Cs3SrCd2F9 (space group P-3m1)
functional: r2SCAN
mean Bader effective charge Q_B of Cs: 0.91 e
mean Bader effective charge Q_B of Sr: 1.69 e
mean Bader effective charge Q_B of Cd: 1.49 e
mean Bader effective charge Q_B of F: -0.82 e

Ti3InN (space group Pm-3m)
functional: r2SCAN
mean Bader effective charge Q_B of Ti: 1.19 e
mean Bader effective charge Q_B of In: -1.52 e
mean Bader effective charge Q_B of N: -2.04 e

ZnSb2O4 (space group P42/mbc)
functional: r2SCAN
mean Bader effective charge Q_B of Zn: 1.39 e
mean Bader effective charge Q_B of Sb: 1.90 e
mean Bader effective charge Q_B of O: -1.30 e

TlScSe4 (space group P4/nbm)
functional: r2SCAN+rVV10
mean Bader effective charge Q_B of Tl: 0.59 e
mean Bader effective charge Q_B of Sc: 1.76 e
mean Bader effective charge Q_B of Se: -0.59 e

Rb2CaP2O6 (space group R-3m)
functional: r2SCAN
mean Bader effective charge Q_B of Rb: 0.87 e
mean Bader effective charge Q_B of Ca: 1.67 e
mean Bader effective charge Q_B of P: 3.03 e
mean Bader effective charge Q_B of O: -1.58 e

Sc6Ni2Rh (space group Immm)
functional: r2SCAN
mean Bader effective charge Q_B of Sc: 1.21 e
mean Bader effective charge Q_B of Ni: -1.91 e
mean Bader effective charge Q_B of Rh: -2.96 e

BaCaCuF7 (space group P21/c)
functional: r2SCAN
mean Bader effective charge Q_B of Ba: 1.76 e
mean Bader effective charge Q_B of Ca: 1.70 e
mean Bader effective charge Q_B of Cu: 1.74 e
mean Bader effective charge Q_B of F: -0.74 e

YPt5Sb (space group P4/mmm)
functional: r2SCAN
mean Bader effective charge Q_B of Y: 1.82 e
mean Bader effective charge Q_B of Pt: -0.55 e
mean Bader effective charge Q_B of Sb: 0.93 e

Sr2CrO4Cl (space group Pbcm)
functional: r2SCAN+U
mean Bader effective charge Q_B of Sr: 1.66 e
mean Bader effective charge Q_B of Cr: 2.07 e
mean Bader effective charge Q_B of Cl: -0.82 e
mean Bader effective charge Q_B of O: -1.14 e

LiCoFeO4 (space group Imma)
functional: r2SCAN+U
mean Bader effective charge Q_B of Li: 0.90 e
mean Bader effective charge Q_B of Co: 1.50 e
mean Bader effective charge Q_B of Fe: 1.83 e
mean Bader effective charge Q_B of O: -1.06 e

gamma-S (space group P2/c)
functional: r2SCAN+rVV10
mean Bader effective charge Q_B of S: 0.00 e

CuSnSbTe3 (space group P21/m)
functional: r2SCAN+rVV10
mean Bader effective charge Q_B of Cu: 0.17 e
mean Bader effective charge Q_B of Sn: 0.65 e
mean Bader effective charge Q_B of Sb: 0.58 e
mean Bader effective charge Q_B of Te: -0.47 e

Ni8Sn2Sb (space group Immm)
functional: r2SCAN
mean Bader effective charge Q_B of Ni: -0.16 e
mean Bader effective charge Q_B of Sn: 0.50 e
mean Bader effective charge Q_B of Sb: 0.28 e

CrCoAs2 (space group Pmn21)
functional: r2SCAN
mean Bader effective charge Q_B of Cr: 0.96 e
mean Bader effective charge Q_B of Co: 0.25 e
mean Bader effective charge Q_B of As: -0.61 e

Fr2CdSn (space group Cmcm)
functional: r2SCAN
mean Bader effective charge Q_B of Fr: 0.65 e
mean Bader effective charge Q_B of Cd: -0.29 e
mean Bader effective charge Q_B of Sn: -1.00 e

Ga2TeSeS (space group Cc)
functional: r2SCAN+rVV10
mean Bader effective charge Q_B of Ga: 1.02 e
mean Bader effective charge Q_B of Te: -0.42 e
mean Bader effective charge Q_B of Se: -0.73 e
mean Bader effective charge Q_B of S: -0.90 e